{"compound": "Cs2NbCl4I2", "space_group": "I4/mmm", "method": "r²SCAN", "electronic density of states near the Fermi level (within about 0.2 eV) [states/eV per atom]": 1.103}
{"compound": "Y2C", "space_group": "Fd-3m", "system": "(001) surface, 12.8 Å film", "method": "HSE06", "electronic density of states near the Fermi level (within about 0.2 eV) [states/eV per atom]": 0.339}
{"compound": "Co2Fe6N", "system": "slab model of the (101) surface, thickness: approx. 8 Å, indexing: ordered cell, substitution: Ni for outermost Co", "method": "r²SCAN", "electronic density of states near the Fermi level (within about 0.2 eV) [states/eV per atom]": 0.566, "spin polarization P close to the Fermi level [%]": -51.19, "largest on-site spin moment [μB]": 2.933}
{"compound": "La2Ni3Si2", "system": "slab model of the (001) surface, thickness: approx. 12 Å, indexing: ordered cell, substitution: Cu for outermost Ni", "method": "HSE06", "electronic density of states near the Fermi level (within about 0.2 eV) [states/eV per atom]": 0.540}
{"compound": "AlPd2Y2", "space_group": "P4/mbm", "system": "(100) surface, 11.1 Å slab", "method": "optB88-vdW", "electronic density of states near the Fermi level (within about 0.2 eV) [states/eV per atom]": 0.670}
{"compound": "Sn3Y5", "space_group": "I4/mcm", "system": "(101) surface, 5.4 Å slab", "method": "HSE06", "electronic density of states near the Fermi level (within about 0.2 eV) [states/eV per atom]": 0.597}
{"compound": "Pd8SnAs2", "space_group": "P-1", "system": "(100) surface, 4.5 Å film", "method": "rev-vdW-DF2", "electronic density of states near the Fermi level (within about 0.2 eV) [states/eV per atom]": 0.418}
{"compound": "Ga3GePd2Y3", "space_group": "P-62m", "method": "LDA", "electronic density of states near the Fermi level (within about 0.2 eV) [states/eV per atom]": 0.366}
{"compound": "CaRu2GeAs", "space_group": "I4mm", "system": "(100) surface, 6.3 Å film", "method": "r2SCAN+rVV10", "electronic density of states near the Fermi level (within about 0.2 eV) [states/eV per atom]": 0.683}
{"compound": "TaMo10", "space_group": "C2/m", "system": "(110) surface, 4.1 Å film", "method": "PBEsol", "electronic density of states near the Fermi level (within about 0.2 eV) [states/eV per atom]": 1.028}
{"compound": "Mn3N", "system": "slab model of the (11-20) surface, approximately 8 Å thick, with Fe on the outermost Mn sites", "method": "r²SCAN", "remark": "doubtful", "electronic density of states near the Fermi level (within about 0.2 eV) [states/eV per atom]": 0.642, "spin polarization P close to the Fermi level [%]": -3.77, "largest on-site spin moment [μB]": 2.925}
{"compound": "CoNi2Si4V2", "space_group": "I4mm", "method": "PBEsol", "electronic density of states near the Fermi level (within about 0.2 eV) [states/eV per atom]": 0.606, "isotropic shear modulus μ (Hill approximation) [GPa]": 54.83, "isotropic Young's modulus in the Voigt–Reuss–Hill (VRH) scheme [GPa]": 149.4, "C11 [GPa]": 279.9, "C12 [GPa]": 118.6, "C13 [GPa]": 139.1}
{"compound": "MgPtRhSc", "space_group": "F-43m", "system": "(110) surface, 4.5 Å slab", "method": "MS-B86bl", "electronic density of states near the Fermi level (within about 0.2 eV) [states/eV per atom]": 0.332}
{"compound": "CrRh2", "space_group": "Cmcm", "method": "r2SCAN-L", "electronic density of states near the Fermi level (within about 0.2 eV) [states/eV per atom]": 0.917}
{"compound": "1T'-molybdenum ditelluride", "system": "free-standing 2D crystal, layer count 2", "method": "HSE06+D3(BJ)", "remark": "doubtful: the average over energy may be far from the value at the Fermi level itself, and can even change the other way", "electronic density of states near the Fermi level (within about 0.2 eV) [states/eV per atom]": 0.102}
{"compound": "K3Sb2", "space_group": "C2/c", "system": "(110) surface, 19.3 Å slab", "method": "r2SCAN+rVV10", "electronic density of states near the Fermi level (within about 0.2 eV) [states/eV per atom]": 0.479}
{"compound": "Nb5Se4", "space_group": "I4/m", "system": "(110) surface, 13.9 Å slab", "method": "r²SCAN", "electronic density of states near the Fermi level (within about 0.2 eV) [states/eV per atom]": 0.437}
{"compound": "C2MoSc", "space_group": "P63/mmc", "system": "(11-20) surface, 6.2 Å slab", "method": "HSE06", "electronic density of states near the Fermi level (within about 0.2 eV) [states/eV per atom]": 0.377}
{"compound": "Nb4Au", "space_group": "C2/m", "system": "(100) surface, 13.4 Å film", "method": "HSE06", "electronic density of states near the Fermi level (within about 0.2 eV) [states/eV per atom]": 0.891}
{"compound": "CuPd2Pt", "space_group": "Cmcm", "system": "(001) surface, 9.6 Å slab", "method": "r2SCAN-L", "remark": "doubtful", "electronic density of states near the Fermi level (within about 0.2 eV) [states/eV per atom]": 1.454}
{"compound": "Ag5AlLa6", "space_group": "Cmmm", "system": "(100) surface, 7.9 Å slab", "method": "r²SCAN", "electronic density of states near the Fermi level (within about 0.2 eV) [states/eV per atom]": 1.048}
{"compound": "GaLaNi2", "space_group": "P63/mmc", "system": "(10-10) surface, 7.2 Å slab", "method": "r2SCAN+rVV10", "remark": "doubtful", "electronic density of states near the Fermi level (within about 0.2 eV) [states/eV per atom]": 0.618}
{"compound": "Mg8Bi", "space_group": "I4/mmm", "system": "(110) surface, 13.7 Å film", "method": "MS-PBEl", "electronic density of states near the Fermi level (within about 0.2 eV) [states/eV per atom]": 0.491}
{"compound": "Mo3W4", "space_group": "C2/m", "method": "r²SCAN", "electronic density of states near the Fermi level (within about 0.2 eV) [states/eV per atom]": 0.465}
{"compound": "AuCrTe2", "space_group": "R-3m", "system": "(11-20) surface, 5.9 Å slab", "method": "r2SCAN+rVV10", "electronic density of states near the Fermi level (within about 0.2 eV) [states/eV per atom]": 0.290, "spin polarization P close to the Fermi level [%]": 91.62, "largest on-site spin moment [μB]": 3.580}
{"compound": "epsilon-Ti2N", "space_group": "P42/mnm", "method": "PBEsol", "electronic density of states near the Fermi level (within about 0.2 eV) [states/eV per atom]": 0.477}
{"compound": "manganese aluminum (MnAl)", "space_group": "Pm-3m", "method": "HSE06", "electronic density of states near the Fermi level (within about 0.2 eV) [states/eV per atom]": 0.301, "spin polarization P close to the Fermi level [%]": -42.97, "largest on-site spin moment [μB]": 3.686, "experiment": "MnAl (τ, P4/mmm): ordered moment = 1.94 μB (for Mn)"}
{"compound": "AlHfNiPd", "space_group": "P63mc", "system": "(11-20) surface, 10.4 Å slab", "method": "r²SCAN", "electronic density of states near the Fermi level (within about 0.2 eV) [states/eV per atom]": 0.601}
{"compound": "CaPd2Sc2", "space_group": "P4/mbm", "system": "(100) surface, 11.7 Å slab", "method": "HSE06", "remark": "doubtful", "electronic density of states near the Fermi level (within about 0.2 eV) [states/eV per atom]": 0.628}
{"compound": "Zr2S3", "space_group": "R-3", "system": "(11-20) surface, 12.3 Å film", "method": "r²SCAN", "electronic density of states near the Fermi level (within about 0.2 eV) [states/eV per atom]": 0.364}
{"compound": "Al2CuMgPd2Y3", "space_group": "Amm2", "method": "r²SCAN", "electronic density of states near the Fermi level (within about 0.2 eV) [states/eV per atom]": 0.580}
{"compound": "Ti2WRu", "space_group": "P4/mmm", "system": "(110) surface, 10.9 Å film", "method": "PBEsol", "electronic density of states near the Fermi level (within about 0.2 eV) [states/eV per atom]": 1.105}